First-principles data

crystal	system	functional	remark	newly formed Co-O bond length in the product [Å]
amorphous HfO2 with 6.7 OH per nm²	reaction CoCp(CO)2 → Co(C5H5)(CO)* + CO (CoCp(CO)2 = dicarbonyl(cyclopentadienyl)cobalt), 1.19 nm² cell	r2SCAN+rVV10	one patch of a glass that a learned potential made; other bonds change too	1.95